| Formula | Symmetry | Case | experiment | Method | Heat of formation [eV/atom] |
|---|---|---|---|---|---|
| Bi$_{4}$PoTe$_{4}$Se | P2/m | - | - | rev-vdW-DF2 | -0.22 |
| Pd$_{4}$Si$_{3}$ | Pnma | no spin | - | r2SCAN meta-GGA | -0.52 |
| MgNiFeRuO6 | R3 | - | - | r2SCAN meta-GGA | -1.64 |
| MoNi$_{4}$P | P2$_{1}$/m | - | - | r2SCAN meta-GGA | -0.28 |
| SrZr$_{2}$NbN$_{5}$ | P2$_{1}$/c | - | - | r2SCAN meta-GGA | -1.56 |
| VSi2 | I4/mmm | - | VSi2 (P6222): formation enthalpy = -0.43364 eV/atom (298 K) | r2SCAN meta-GGA | -0.39 |
| CaHfO | Pmmn | - | - | r2SCAN meta-GGA | -2.10 |
| Cu$_{2}$RuO$_{6}$ | P2/m | - | - | r2SCAN meta-GGA | -0.55 |
| BaCu3PSe5 | P1 | - | - | r2SCAN meta-GGA | -0.64 |
| Fe$_{2}$In$_{3}$VO$_{9}$ | P6$_{3}$mc | - | - | r2SCAN+U | -1.92 |
| Y$_{2}$Ni$_{2}$S$_{5}$ | Cmc2$_{1}$ | - | - | r2SCAN+rVV10 | -1.50 |
| BaMo$_{2}$O$_{2}$(P$_{2}$O$_{7}$)$_{2}$ | P2$_{1}$/c | - | - | r2SCAN+U | -2.48 |